Calculated properties

* Sr2Ir2AlSi in P4mm, -4.5% biaxial strain in the (001) plane: r2SCAN (remark: without LO-TO splitting) highest-frequency Γ mode without LO–TO splitting 400 cm⁻¹
* Nb₂MoAu₂ in I4/mmm: HSE06 (remark: without LO-TO splitting) highest-frequency Γ mode without LO–TO splitting 260 cm⁻¹
* RbCeS₂ in R3̄m, ε_[11̄00] = +2.4%, uniaxial: MACE-MPA-0 (machine-learned potential) (remark: without LO-TO splitting) highest-frequency Γ mode without LO–TO splitting 226 cm⁻¹
* Sn3GeSe4 in Pm, -2.25% uniaxial strain along [010]: r²SCAN+rVV10 (remark: without LO-TO splitting) highest-frequency Γ mode without LO–TO splitting 213 cm⁻¹